First-principles data

H-passivated Si(111) (one H per top-layer Si) after substitution of I for H at 5.2 nm⁻², recoil ejection of SiI from the surface, kick along the outward normal to the group SiI as a whole, which has 3 Si-Si bonds to the surface and whose Si lies 2.45 Å below the highest atom, 1.15 nm² cell at 0 K, one trajectory after a recoil of 29.17 eV, the departing fragment being the kicked atoms with any ligands that hung on them, less any that have broken away
functional: r²SCAN molecular dynamics
rise of the departing fragment (at 8.77 fs): 0.53 Å
rise of the departing fragment (at 17.8 fs): 1.05 Å
rise of the departing fragment (at 26.93 fs): 1.56 Å
rise of the departing fragment (at 36.19 fs): 2.06 Å
rise of the departing fragment (at 45.59 fs): 2.56 Å
rise of the departing fragment (at 55.16 fs): 3.05 Å

rearranged form of amorphous Al2O3 with OH, then modified (added HF: 3.6 per nm²), recoil ejection of AlF from the surface, kick along the outward normal to the group AlF as a whole with ligands that it shared with its neighbours, which has 5 Al-O and 1 F-Al bonds to the surface and whose Al lies 3.63 Å below the highest atom, 1.11 nm² cell at 0 K, one trajectory after a recoil of 24.94 eV, the departing fragment being the kicked atoms with any ligands that hung on them, less any that have broken away
functional: r²SCAN molecular dynamics
remark: a learned potential made the glass
rise of the departing fragment (at 5.34 fs): 0.54 Å
rise of the departing fragment (at 11.06 fs): 1.06 Å
rise of the departing fragment (at 17.29 fs): 1.58 Å
rise of the departing fragment (at 24.1 fs): 2.08 Å
rise of the departing fragment (at 31.44 fs): 2.55 Å
rise of the departing fragment (at 40.92 fs): 3.07 Å

initially clean a-InGaZnO4 carrying 6.0 HCl per square nanometre, recoil ejection of ZnCl from the surface, ZnCl given 4.814 eV along the outward surface normal as one unit, bound by 1 Zn-O and 2 Zn-Cl bonds, Zn 1.76 Å beneath the top atom, 1.16 nm² cell, T = 0 K, one MD run, leaving fragment counted as the kicked atoms and any ligands that stayed on them, without those that detached
functional: r²SCAN molecular dynamics
remark: may be off, as the trajectory didn't conserve energy well; a learned potential made the glass
rise of the departing fragment (at 17.8 fs): 0.53 Å
rise of the departing fragment (at 35.8 fs): 1.02 Å
rise of the departing fragment (at 55.3 fs): 1.50 Å
rise of the departing fragment (at 79.3 fs): 2.03 Å
rise of the departing fragment (at 106.3 fs): 2.52 Å
rise of the departing fragment (at 139.3 fs): 3.02 Å

pristine Ge(100) in the p(2×2) buckled-dimer reconstruction after an uptake of 3.1 O atoms nm⁻², recoil ejection of Ge from the surface, kick along the outward normal to the Ge atom, which has 1 Ge-Ge and 3 Ge-O bonds to the surface and is outermost, 1.28 nm² cell at 0 K, one trajectory after a recoil of 4.322 eV, the departing fragment being the kicked atoms with any ligands that hung on them, less any that have broken away
functional: r²SCAN molecular dynamics
remark: may be off, as the trajectory didn't conserve energy well
rise of the departing fragment (at 235.39 fs): 3.52 Å

aminated monoclinic HfO2(001), with 3.8 bridging NH2 and 3.8 bridging OH per nm², then modified (added HCl: 1.9 per nm²), recoil ejection of HfCl from the surface, HfCl (bridging ligands included) given a 25.11 eV kick normal to and out of the surface, 6 Hf-O and 1 Cl-Hf bonds to the surface, Hf lying 3.18 Å below the top atom, 1.06 nm² lateral cell, 0 K, one MD run, desorbing fragment = kicked atoms with retained ligands, minus any fragments that broke loose
functional: r²SCAN molecular dynamics
remark: may be off, as the trajectory didn't conserve energy well
rise of the departing fragment (at 11.8 fs): 0.55 Å
rise of the departing fragment (at 22.3 fs): 1.01 Å
rise of the departing fragment (at 35.8 fs): 1.54 Å
rise of the departing fragment (at 49.3 fs): 2.03 Å
rise of the departing fragment (at 64.3 fs): 2.50 Å
rise of the departing fragment (at 82.3 fs): 3.00 Å

rearranged form of bare β-Ga2O3(010), then modified (O replaced by 2 Cl: 0.7 per nm²), recoil ejection of GaCl from the surface, GaCl (bridging ligands included) given a 10.31 eV kick normal to and out of the surface, 3 Ga-O and 1 Cl-Ga bonds to the surface, Ga lying 0.93 Å below the top atom, 1.37 nm² lateral cell, 0 K, one MD run, desorbing fragment = kicked atoms with retained ligands, minus any fragments that broke loose
functional: r²SCAN molecular dynamics
rise of the departing fragment (at 13.49 fs): 0.57 Å
rise of the departing fragment (at 26.52 fs): 1.05 Å
rise of the departing fragment (at 42.05 fs): 1.52 Å
rise of the departing fragment (at 62.44 fs): 2.03 Å
rise of the departing fragment (at 85.98 fs): 2.53 Å
rise of the departing fragment (at 112.21 fs): 3.02 Å

Ru(0001), with a full layer of H in fcc hollows, recoil ejection of RuH from the surface, outward-normal kick to the whole RuH group incl. shared ligands, 9 Ru-Ru, 2 Ru-H and 2 H-Ru bonds to the surface, Ru 1.04 Å below the highest atom, 1.01 nm² cell, 0 K, single trajectory at 8.631 eV recoil, departing fragment = kicked atoms plus ligands still attached, minus any that broke away
functional: r²SCAN molecular dynamics
rise of the departing fragment (at 140.86 fs): 3.50 Å
rise of the departing fragment (at 187.72 fs): 4.00 Å